compound  case  functional  remark  log10 of the net rate per site in s⁻¹ at 150 °C, ignoring competing reactions  log10 of the net rate per site in s⁻¹ at 250 °C, ignoring competing reactions  log10 of the net rate per site in s⁻¹ at 350 °C, ignoring competing reactions
amorphous TiO2 with 4.1×10¹⁴ OH/cm²  reaction O-[C4H12NSi]* + Hf(NMe2)4 → O-Hf(NMe2)3* + [C4H12NSi]NMe2* (Hf(NMe2)4 = tetrakis(dimethylamido)hafnium) at a full inhibitor layer of bis(dimethylamino)dimethylsilane (bound by SiMe2(NMe2)2 + H* → SiC4H12N* + C2H7N; 2.0 per nm²), 1.46 nm² cell, gas at 10 Pa  transition-state theory on HSE06-D3(BJ)//r²SCAN+rVV10  not checked against measurements; from a constrained structure, not a true saddle; one patch of a glass that a learned potential made; the product can fall back, so it assumes a further step that takes 1 s; the true top may be higher; with estimated vibrations  -10.6  -12.2  -13.3
Mo(110) (clean surface)  reaction Mo(CO)6 → Mo(CO)5* + CO* at a full inhibitor layer of HCOOH (bound by HCOOH → CHO2* + ½ H2; 7.2 per nm²), 1.54 nm² cell, gas at 10 Pa  transition-state theory on rev-vdW-DF2//r²SCAN+rVV10  not checked against measurements; the inhibitors move aside, over an unknown barrier; with estimated vibrations  -38.6  -31.9  -27.3